First-principles data

HfTi5V2N4 (space group No. 6), neutral vacant titanium site (site 3 of 5), 36-atom supercell; r²SCAN; near-Fermi-level density of states (DOS, window half-width ≈ 0.4 eV): 0.577 states/eV per atom
YRuO3 (space group Pnma), (100) surface, 5.8 Å film; HSE06; maximum atom-resolved spin moment: 0.666 Bohr magnetons
Ti8In (space group No. 139), (001)-oriented surface, slab thickness = 7.8 Å; PET-MAD-S 1.6 (machine-learned potential); surface energy per unit area: 1.86 J m⁻²
Ti2SbS (space group No. 160); r²SCAN; a-axis lattice constant: 3.564 Å; lattice constant c: 19.37 Å
Ba2Ag2AsSb (space group No. 187), neutral vacant barium site, 24-atom supercell; MS-B86bl; calculated HOMO-LUMO gap: 0.000 eV
Cd7S6Se (space group No. 160), substitutional zinc on the cadmium site (site 1 of 7), sublattice concentration 1/21; r²SCAN; calculated max. energy gap near EF: 1.203 eV; calculated HOMO-LUMO gap: 1.203 eV
laurionite-type SrHOI, (010)-oriented surface, slab thickness = 10.5 Å; r²SCAN+D3(BJ); electron affinity χ: 1.37 eV
Sr3Pt (space group P6322); GGA-PBEsol; incompressibility: 22 GPa
PbCd5S3Se3 (space group No. 8), neutral selenium self-interstitial, 36-atom supercell; HSE06; calculated max. energy gap near EF: 1.603 eV; calculated HOMO-LUMO gap: 1.603 eV
c-zirconium(IV) nitride (space group No. 220), substitutional calcium on the zirconium site, sublattice concentration 1/12; LDA (remark: doubtful: it includes the strain energy of another functional's geometry); energy of substitution: 3.67 eV
Mn6CN2 (space group No. 162), substitutional phosphorus on the nitrogen site, sublattice concentration 1/6; HSE06 (remark: doubtful: it includes the strain energy of another functional's geometry); energy of substitution: 0.37 eV
SrPb2SnTe4 (space group P4/mmm), neutral Sn-on-Te antisite (next to 2 Pb and 4 Sn), 32-atom cell, from the pure elements; GGA-PBEsol; defect formation enthalpy ΔHf: 1.74 eV
perovskite rubidium copper trifluoride (space group No. 140); SevenNet-l3i5 (machine-learned potential) (remark: without LO-TO splitting); highest phonon wavenumber at q = 0 (without LO–TO splitting): 474 1/cm
Ir2Co (space group I4/mmm), (101) surface, 10.3 Å film; GGA-PBEsol; calculated bandgap: 0.00 eV
VNi2Ge, (010) film, about 8 Å thick (on the ordered crystal's own axes), with Pd for the outermost Ni; SOGGA; near-Fermi-level density of states (DOS, window half-width ≈ 0.2 eV): 0.765 states/eV per atom
HfNb2MoC4 (space group C2/m); MACE-MPA-0 (machine-learned potential); incompressibility: 326 GPa